| Compound | Functional | Remark | Result |
|---|---|---|---|
| the asymmetric 43.1° grain boundary (3 -15 5)/(13 -9 3) (Σ37) in bcc Mo | PBEsol + Landauer transport | the same calculation in r2SCAN missed its lab check | area-specific resistance 0.979 fΩ m²; mean reflection coefficient for electrons arriving from the (3 1̄5 5) grain 55.5 %; mean reflection coefficient for electrons arriving from the (13 9̄ 3) grain 54.3 %; Landauer conductance per unit area 0.5603 ×10¹⁵ S/m² |
| hcp Ru (101̄4)[12̄10] symmetric tilt boundary | LAK + Landauer transport | the same calculation in r2SCAN missed its lab check | area-specific resistance 0.509 fΩ m²; mean probability of electron backscattering at the interface 47.3 %; Landauer conductance per unit area 0.9276 ×10¹⁵ S/m² |